DFT results

Within harmonic transition-state theory on r2SCAN+rVV10//rev-vdW-DF2, the reaction (CH3)2NNH2* → CH3N(CH2)NH2* + H* on Mo(110) precovered with 8.0 Cl per nm² (1.12 nm² cell) (remark: the same calculation in rev-vdW-DF2 missed its lab check on clean surfaces' barriers; the layer rearranges into a higher form than its reference, and a lower one may exist; the barrier may be too high, as the path starts above the reactants' lowest state; may be too fast, as any rise to the separated fragments isn't counted) is found to have a log10 of the rate constant of the forward reaction in s⁻¹ at 200 °C of 1.9, a log10 of the rate constant of the forward reaction in s⁻¹ at 300 °C of 3.5 and a log10 of the rate constant of the forward reaction in s⁻¹ at 400 °C of 4.7.
H$_\text{i}$-Y$_\text{Hf}$ in monoclinic HfO$_{2}$ [P2$_{1}$/c, #14] (spin-polarized, total moment 1 μB at charge state -1 and 0 μB at charge state -2, not the lowest-energy structure but a metastable one at charge state -2) was studied in HSE06 (remark: one charge is never the lowest (negative U); the pair isn't bound at some charges; one charge would lose its carrier to a band), where its configuration coordinate displacement ΔQ for the -1/-2 transition equals 2.22 amu^½ Å and its max. atomic displacement, -1/-2 equals 0.13 Å.
aqueous HF attack on the Si-H bond of Si(SiH$_{3}$)$_{2}$(OH)-H, a cluster model of silicon, in the presence of H$_{3}$O⁺ (associative reaction path, 1 M etchant as a preformed complex, 3 added explicit waters) was studied in ωB97M-V/SMD//B3LYP-D4 (remark: this method missed its lab check), where its Gibbs free energy barrier at 25 °C (largest rise from the reactants or any preceding minimum) equals 67.3 kJ/mol and its log10 of the Eyring rate constant per bond (s⁻¹) at 25 °C and 1 M preassociated etchant equals 1.0.
An unsupported (111) film with a thickness of 0.64 nm, made of AlNb$_{3}$ [Pm-3n, #223] (atomic layers: 9, termination: Al on both faces) was studied in PBEsol on rescaled r2SCAN geometries, where its g(E$_{F}$), electronic density of states per atom at the Fermi level equals 0.984 states/(eV atom).